With DFT (PBE), we obtain for EuRh2Si2 (space group No. 139) a formation energy of -1.01 eV/atom. With HSEsol, we obtain for CsMgBr3 (space group P63/mmc) a calculated least direct gap of 5.33 eV, a density of 4.09 g/cm³ and an energy above competing phases of -30 meV/atom.